At the DFT (r2SCAN) level, As1 Rh5 Ti2 (#55) shows a size of the As NMR quadrupolar coupling C$_{Q}$ of 68.3 MHz and a highest NQR transition frequency for As of 34.5 MHz. At the DFT (r2SCAN) level, Ba2SmOsO6 (Fm-3m) shows a size of the O NMR quadrupolar coupling C$_{Q}$ of 2.73 MHz and a highest NQR transition frequency for O of 0.819 MHz. According to DFT (r2SCAN), K1 O3 Pd2 (#166) has a size of the O NMR quadrupolar coupling C$_{Q}$ of 2.89 MHz and a highest NQR transition frequency for O of 0.772 MHz. According to DFT (r2SCAN), Cu1 Nb2 Pt9 (#123) has a size of the Cu NMR quadrupolar coupling C$_{Q}$ of 12.9 MHz and a highest NQR transition frequency for Cu of 6.44 MHz. According to DFT (r2SCAN), Co1 P2 Ru1 Sc1 (#119) has a size of the Co NMR quadrupolar coupling C$_{Q}$ of 18.3 MHz, a highest NQR transition frequency for Co of 3.93 MHz, a principal EFG component V$_{zz}$ at the Ru site of 0.13 ×10²¹ V/m², a η$_{Q}$(Ru) of 0.00, a size of the Ru NMR quadrupolar coupling C$_{Q}$ of 1.44 MHz and a highest NQR transition frequency for Ru of 0.432 MHz. According to DFT (r2SCAN), Mo1 Nb1 Ta1 V1 (#44) has a size of the Nb NMR quadrupolar coupling C$_{Q}$ of 19.1 MHz, a highest NQR transition frequency for Nb of 3.15 MHz, a principal EFG component V$_{zz}$ at the V site of -0.53 ×10²¹ V/m², a η$_{Q}$(V) of 0.84, a size of the V NMR quadrupolar coupling C$_{Q}$ of 0.661 MHz and a highest NQR transition frequency for V of 0.131 MHz. According to r2SCAN+U, LaMnF5 (C2/c) has a size of the Mn NMR quadrupolar coupling C$_{Q}$ of 33.4 MHz and a highest NQR transition frequency for Mn of 9.10 MHz. At the r2SCAN+U level, Ca2 Hf1 O6 W1 (#14) shows a size of the Hf NMR quadrupolar coupling C$_{Q}$ of 1061 MHz, a highest NQR transition frequency for Hf of 220 MHz, a principal EFG component V$_{zz}$ at the W site of -23.3 ×10²¹ V/m² and a η$_{Q}$(W) of 0.21. At the DFT (r2SCAN) level, La1 Sr1 Zn1 (#107) shows a size of the La NMR quadrupolar coupling C$_{Q}$ of 1.81 MHz, a highest NQR transition frequency for La of 0.387 MHz, a principal EFG component V$_{zz}$ at the Zn site of 0.68 ×10²¹ V/m², a η$_{Q}$(Zn) of 0.00, a size of the Zn NMR quadrupolar coupling C$_{Q}$ of 1.99 MHz and a highest NQR transition frequency for Zn of 0.598 MHz. At the r2SCAN+rVV10 level, C$_{17}$H$_{15}$N$_{3}$OS (#2) shows a size of the S NMR quadrupolar coupling C$_{Q}$ of 38.2 MHz and a highest NQR transition frequency for S of 20.8 MHz. According to r2SCAN+rVV10, Rb3K4LiI8 (R-3m) has a size of the Li NMR quadrupolar coupling C$_{Q}$ of 0.0068 MHz and a highest NQR transition frequency for Li of 0.0034 MHz. According to r2SCAN+rVV10, Co1 Cr1 Rb2 Se4 (#70) has a size of the Co NMR quadrupolar coupling C$_{Q}$ of 64.2 MHz, a highest NQR transition frequency for Co of 12.9 MHz, a principal EFG component V$_{zz}$ at the Cr site of 2.17 ×10²¹ V/m², a η$_{Q}$(Cr) of 0.43, a size of the Cr NMR quadrupolar coupling C$_{Q}$ of 7.87 MHz and a highest NQR transition frequency for Cr of 4.05 MHz.